DFT results

Formula	Symmetry	System	Functional	Remark	Result
antiparallel bilayer of GaSe-type AlSe on HfSe2 with its upper layer shifted 7/12 of the cell's long diagonal from AbC CbbC stacking	-	planes lettered upward from the bottom, anions in caps, common lattice by strain, AbC AccA at slide fraction 1/3	r²SCAN+rVV10	not checked against measurements	energy relative to AbC AccA stacking 16.61 meV per unit cell; interlayer distance between facing atomic planes 3.359 Å; Δφ (electrostatic potential in vacuum, above minus below) 32.2 mV
oxidative addition IrH(PF$_{3}$)$_{3}$(g) + SiH$_{2}$Cl$_{2}$(g) → IrH(SiH$_{2}$Cl)Cl(PF$_{3}$)$_{3}$(g)	-	-	r²SCAN-D4//ωB97X-D3(BJ)	the same calculation in ωB97M-V missed its lab check on transition metals' reaction enthalpies; the path may end in a higher isomer of the product	enthalpy of reaction at 298 K -71.8 kJ/mol
monoclinic zirconium(IV) oxide	P2$_{1}$/c	Tc replacing Zr, net magnetization 1 μB (q = -4), 0 μB (q = -5)	DD-r²SCAN	one charge is never the lowest (negative U)	offset ΔQ of the potential energy curve minima for charge states -4 and -5 1.98 amu^½ Å; maximum atomic displacement between charge states -4 and -5 0.14 Å
Pd(111) with 3.8 F per nm² on its terrace	-	etch step *PdF + *F → PdF2(g) (the Pd is an adatom, and takes F from the terrace), 1.05 nm² cell	r²SCAN+rVV10	not checked against measurements; r2SCAN+rVV10's magnetism here may be an artefact; the saddle may be that of another motion	activation energy E$_{a}$ 0.00 eV; energy barrier of the back reaction from the adsorbed products 0.77 eV
antipolar orthorhombic (Pbca) ZrO2 with Gd on 12.5% of the cation sites and F on 6.25% of the anion sites	-	stress-free, one quasi-random Zr28Gd4O60F4 cell	r²SCAN	not checked against measurements	energy referenced to the polar Pca21 structure -7.4 meV per formula unit
wolfram	Im$\bar{3}$m	free-standing (110) nanofilm (thickness 4.94 nm), 22 atomic layers thick, [001] transport direction, T = 300 K	r²SCAN	not checked against measurements	ballistic conductance per unit width at E − E$_{F}$ = -0.2 eV 56.1 G₀/nm; ballistic conductance per unit width at E − E$_{F}$ = -0.1 eV 56.4 G₀/nm; ballistic conductance per unit width at E − E$_{F}$ = +0.1 eV 63.0 G₀/nm; ballistic conductance per unit width at E − E$_{F}$ = +0.2 eV 68.2 G₀/nm
IrAl	Pm$\bar{3}$m	vacancy-mediated migration of Li, Al-site substitutional–vacancy pair, vacancy also on the Al site	optB86b-vdW on r²SCAN geometries	the same calculation in r2SCAN missed its lab check; may not be converged with the cell's size; an upper bound	activation energy for diffusion with a frozen-in vacancy concentration 2.68 eV
hydroxyl-covered anatase TiO$_{2}$(001) with a terminal OH density of 4.7 × 10¹⁴ cm⁻²	-	N atom (bonded to H and 2 C, and to Ti of the surface) of intact adsorbed HNMe2, adsorbed at an areal density of 0.78/nm²	r²SCAN on r²SCAN+rVV10 geometries	the real surface's full reconstruction is left out; at best metastable, as a reacted form is lower	N Bader charge (ground state) -1.16 e; QTAIM charge of N in the presence of the core hole, including the hole's charge -1.21 e; increase in the adsorbate's Bader electron population with the core hole (an overestimate of the charge transfer) 0.20
gas-phase dissociative ionization e⁻ + Si(NMe2)2(OMe) → Si(NMe2)(OMe) + NMe2⁺ (rearranged) + 2 e⁻	-	-	ωB97M-V//ωB97X-D3(BJ)	not checked against measurements	thermochemical threshold at 0 K 7.48 eV
cubic (zinc-blende) ZnS(110) with H$_{2}$S adsorbed two-thirds molecularly and one-third dissociatively as SH and H, at one molecule per surface Zn site	-	band of the S-H stretch of weakly hydrogen-bonded SH2 bonded to Zn (the 2nd highest in wavenumber of 3 such; one mode per cell) at the reacting site before the step S-H* + SiMe3(NMe2) → S-SiMe3* + HNMe2, 1.2 nm² per periodic cell	PBEsol	not checked against measurements	infrared intensity I$_{⊥}$ (per cell, field perpendicular to the surface plane) 30 km/mol
titanium monosilicide	Pnma	vacancy-mediated migration of Ta, replacing titanium, paired with a titanium vacancy, with b < c < a	r²SCAN	this method missed its lab check	activation energy for diffusion with a frozen-in vacancy concentration 3.96 eV
a free-standing (001) film of 6 cation layers cut from polar orthorhombic (Pca21) ZrO2	-	polar axis c, 1×2 cell, with 2 × (OH⁻ added on the positive face and H⁺ added on the negative face), doped with 1 Al for Zr and 1 F for O per 53 Å² cell, dopants in the middle layers	r²SCAN+rVV10	not checked against measurements; sensitive to the arrangement of H; the k-mesh can miss a band edge	surface ionization energy at the positive end of the polarization 6.71 eV; ionization potential of the negatively polarized surface 7.27 eV; electron affinity χ of the positively poled surface 2.68 eV; electron affinity (EA) on the face with negative polarisation charge 3.24 eV; calculated E$_{gap}$ (counting any surface states) 4.03 eV
SrO-terminated tetragonal SrTiO$_{3}$ (001), originally clean, after adsorbing 7.4 HCl per square nanometre	-	1.21 nm² slab cell	r²SCAN+rVV10	a rebuilt layer, which a real surface needn't reach	average Bader charge, before surface modification, on surface Ti atoms that receive 1 added Cl 2.32 e; mean atoms-in-molecules (AIM) Bader charge after the modification for surface Ti having 1 added Cl in its coordination shell 2.28 e; mean Ti–O back-bond length before modification, for back bonds that stay intact, surface Ti bonded to 1 of the added Cl 1.957 Å; mean Ti–O back-bond length after modification, intact back bonds of surface Ti bonded to 1 added Cl 1.910 Å
Hf(NH3)CpCl3 adsorbed on Hf/N-terminated HfN(100)	-	-	rev-vdW-DF2	this method missed its lab check; an adsorbate's ring lies on the surface, and has nearly left its metal	energy of formation from Hf(s), CH$_{4}$(g), HCl(g), NH$_{3}$(g) and H$_{2}$(g) -4.05 eV
ordered Hf$_{0.5}$Zr$_{0.5}$O$_{2}$	Pc	complex of Al replacing Hf and Y replacing Zr, polar orthorhombic phase, Hf and Zr in alternate (001) planes, charge -1, spin 1/2, about C1 symmetry, nucleus: Hf with 7 O at 2.02 to 2.37 Å, 2.37 Å from the atom with the most spin	HSE06	this charge is never the stable one; the isotropic part lacks core polarization	principal component of A(¹⁷⁷Hf) with the smallest absolute value -11.6 MHz; intermediate-magnitude principal value of the ¹⁷⁷Hf hyperfine tensor -12.1 MHz; ¹⁷⁷Hf A-tensor eigenvalue of largest magnitude -12.9 MHz
amorphous Ga-Zn oxide (Ga:Zn = 2:1)	-	Ga atom (bonded to 4 O; 2.45 Å from the defect) at an O vacancy (charge +2; the missing O was bonded to 2 Ga and 2 Zn; nearest metals Ga at 2.2 Å, Zn at 2.4 Å, Ga at 2.4 Å, Zn at 2.7 Å and Zn at 2.8 Å)	LAK on r²SCAN geometries	such values missed their lab check; a learned potential made the glass; the sign means little, as η is near 1	C_Q(⁷¹Ga) -36.0 MHz
a Si dangling bond (backed by two Si and one O) near the interface of HfSiO4 on Si(001)	-	0.6 Å into the Si from interface 2, the lower (001) face of Si against HfSiO4, total charge 0, reaction: Si-H + H′2 → Si-H′ + HH′	r²SCAN	one path at one site in one model; only H's modes are counted; the same calculation in HSE06 missed its lab check	zero-point energy correction to the forward activation energy, with hydrogen -0.049 eV; zero-point correction to the forward migration or reaction barrier for ²H -0.034 eV; ΔZPE of the reverse barrier with hydrogen -0.009 eV; ΔZPE‡_rev (D) -0.006 eV; zero-point energy correction to the reaction energy, with hydrogen -0.040 eV; zero-point energy correction to the reaction energy, with deuterium -0.028 eV
the gas-phase protolysis B(CH3)(OCH3)2 + CH3OH → B(OCH3)3 + CH4	-	-	PW6B95-D3(BJ)//ωB97X-D3(BJ)	the same calculation in ωB97M-V missed its lab check on activation energies	H(TS) − H(separated reactants) at 298 K on the singlet (S = 0) surface 140.1 kJ/mol
InGaZnO4	P2/m	N on O's site next to Sn on Ga's site, with its cations ordered, on the O site with 2 Ga + 2 Zn neighbours at a mean 2.03 Å, net spin 1 μB at charge +1 and 0 μB at charge 0, in a metastable form at charge 0	r²SCAN	this method missed its lab check	transition level ε(+/0) measured from the VBM 0.56 eV; transition level ε(+/0) measured down from the CBM 1.24 eV
Si(111) surface, reconstructed (2×2) with adatoms and rest atoms and initially bare, after adsorbing 0.7 HF per square nanometre	-	1.53 nm² slab cell	r²SCAN+rVV10	a rebuilt layer, which a real surface needn't reach	mean net atomic charge (Bader) of added F with 1 Si neighbors -0.88 e; average F–Si bond length of added F bonded to 1 Si 1.616 Å
reactant complex of the gas-phase abstraction Ti(N(CH3)2)2Cl2 + CH3 → Ti(CH3NCH2)(N(CH3)2)Cl2 + CH4	-	calculated as a doublet	ωB97X-D3(BJ)	-	entropy relative to the separated reactants at 298 K and 1 bar -117.9 J/(mol K); bond length d_Ti–C of the additional bond between the two reacting species 3.04 Å; MBO(Ti–C) for the additional bond between reactants 1 and 2 0.18; Hirshfeld partial charge summed over the first reactant's atoms -0.05 e; fragment spin population of reactant 1 0.12
MgO	Fm-3m	N on O's site next to Sc on Mg's site, in its lowest form at each charge	DD-r²SCAN	the pair may not be bound; the supercell may bias an open shell's anisotropy; not checked against measurements	P$_{min}$ (q = +2, E$_{F}$ at VBM), lowest principal value of the elastic dipole tensor P$_{ij}$ (P > 0 for expansion) 12.1 eV; middle of the three eigenvalues of the elastic dipole P, charge state q = +2, Fermi level pinned at the VBM, P > 0 for expansion 12.6 eV; largest eigenvalue of the defect force-dipole tensor at charge +2, with the Fermi level at the valence band edge (positive when the defect expands the lattice) 12.6 eV
4H-carborundum	-	complex of Mg replacing Si and S replacing C, 4H polytype, charge 0, on the Si site with 4 C at 1.88 to 1.89 Å and the C site with 4 Si at 1.89 Å, atom: S with 3 Si at 2.15 to 2.16 Å and 1 Mg at 2.34 Å, part of the defect	HSE06 ΔSCF on r²SCAN geometries	such values missed their lab check, which had only other elements	ΔE$_{B}$(S 2p) relative to S_C (q = +2) -1.33 eV
rhombohedral BaTiO3	R3m	interstitial P	HSE06	-	nearest-neighbor P-O distance (charge state +5) 1.51 Å; nearest-neighbor P-O distance (charge state +3) 1.54 Å; nearest-neighbor P-O distance (charge state +2) 1.56 Å; nearest-neighbor P-O distance (charge state -1) 1.61 Å
oxygen interstitial near the heterointerface of an amorphous HfO$_{2}$ film on amorphous InGa$_{3}$Zn$_{2}$O$_{8}$	-	a-HfO$_{2}$, 0.1 Å from interface 2, neighbours 1 Hf + 2 O at q = +2, 2 Hf + 1 In at q = -2	HSE06	one site in one model; not converged with the cell's size; this method missed its lab check; includes rebonding	total mass-weighted displacement, 0/-2 23.3 amu^½ Å
AlCl3* → AlCl2* + Cl* on Ni(111)	-	-	optB88-vdW//rev-vdW-DF2	this method puts whole depositions too far uphill	ΔE$_{rxn}$ (species adsorbed separately) -0.19 eV
OH-terminated α-cristobalite SiO$_{2}$(101) bearing 4.9 single Si–OH groups per square nanometer	-	N atom (in C4H12N2P; bonded to 2 C and P; one of 2 alike) of the adsorbed product of the step O-H* + P(NMe2)3 → O-P(NMe2)2* + HNMe2, adsorbed at an areal density of 0.61/nm²	r²SCAN on r²SCAN+rVV10 geometries	the product may have lower forms	N Bader charge (ground state) -1.55 e; QTAIM charge of N in the presence of the core hole, including the hole's charge -1.32 e; increase in the adsorbate's Bader electron population with the core hole (an overestimate of the charge transfer) 0.13; range of initial-state N 1s core-level shifts among like atoms (max − min) 0.20 eV
AlH$_{2}$Cl* → AlHCl* + H* on Al/Cu-terminated θ-CuAl$_{2}$(101)	-	-	harmonic transition-state theory on RPBE//rev-vdW-DF2	-	log10 k$_{fwd}$ (s⁻¹) at 200 °C 11.3; log10 k$_{fwd}$ (s⁻¹) at 300 °C 11.6; log10 k$_{fwd}$ (s⁻¹) at 400 °C 11.8; log10 of the site-normalized backward rate constant in s⁻¹ at unit coverages, 300 °C 9.5; log10 of the fraction of gas-phase collisions with the surface that lead to reaction at 300 °C 0.0
an O vacancy with added F near the interface of amorphous HfO2 on amorphous Al2O3	-	0.9 Å into the amorphous HfO2 from interface 1	HISS	one site in one model; not checked against measurements	energy required to remove the F atom to a free atom, with the Fermi level at the CBM of amorphous HfO$_{2}$ 4.88 eV
bare Mo(110) surface	-	C atom (bonded to 3 H and C; one of 8 alike) of intact adsorbed Ta(NtBu)(NEt2)3, adsorbed at an areal density of 0.65/nm²	r²SCAN+rVV10	-	d(C–H) 1.09 Å; C–C bond length 1.54 Å; Δz above the uppermost heavy atom of the adsorbate-free surface 4.7 Å
a-InGaZnO (In:Ga:Zn = 1:1:2)	-	Zn atom (bonded to 4 O at 1.90 to 2.06 Å), sample 7, generated by quenching, no defect introduced	LAK on r²SCAN geometries	such values missed their lab check; a learned potential made the glass	C_Q (e²qQ/h) of ⁶⁷Zn 22.1 MHz
a-InGaO (In:Ga = 1:1)	-	O atom (bonded to 1 In and 2 Ga at 1.84 to 2.18 Å), sample 5, generated by quenching, no defect introduced	r²SCAN with semicore states	such values missed their lab check; a learned potential made the glass	electric quadrupole coupling constant C_Q of the O-17 nucleus 5.16 MHz